| crystal | case | functional | remark | Ga 1s binding energy shift without final-state effects, relative to the Ga average in the defect-free film [eV] | initial-state Ga 1s core-level shift (CLS) from the same atom's binding energy in the pristine structure [eV] |
|---|---|---|---|---|---|
| amorphous InGaZnO4 of low density (4.75 g/cm³) | Ga atom (with a share of the trapped electrons; neighbours O at 1.77, 1.89, 1.90 and 1.92 Å; nearest metal Ga at 2.70 Å; 2.16 Å from the defect) at an O vacancy (charge 0; the missing O was bonded to 1 In, 2 Ga and 1 Zn; nearest metals Ga at 1.6 Å, In at 2.1 Å, Ga at 2.2 Å, Zn at 2.5 Å and Ga at 2.9 Å) | r2SCAN meta-GGA | not checked against measurements; a learned potential made the glass; with the core hole its sign may differ | -0.27 | 0.06 |